[r²SCAN on HSE06 geometries] alpha-quartz SiO2 in P3221, Pt on Si's site, charge 0, spin 1, about C2 symmetry: combined contribution of all oxygen atoms to the net spin magnetisation = 1.00 electrons, combined contribution of all platinum atoms to the net spin magnetisation = 0.99 electrons, combined contribution of all silicon atoms to the net spin magnetisation = 0.01 electrons
[hybrid DFT (HSE06)] wurtzite ZnO in P63mc, Si on Zn's site next to a vacancy of Zn, charge +1, spin 1/2, about C1 symmetry: combined contribution of all oxygen atoms to the net spin magnetisation = 0.98 electrons, combined contribution of all silicon atoms to the net spin magnetisation = 0.00 electrons, combined contribution of all zinc atoms to the net spin magnetisation = 0.02 electrons
[hybrid DFT (HSE06)] monoclinic ZrO2 in P21/c, vacancy of O next to a vacancy of O, charge +1, spin 1/2, on the O site with 4 Zr at a mean 2.21 Å and the O site with 3 Zr at a mean 2.09 Å, about C1 symmetry: combined contribution of all oxygen atoms to the net spin magnetisation = 0.32 electrons, combined contribution of all zirconium atoms to the net spin magnetisation = 0.68 electrons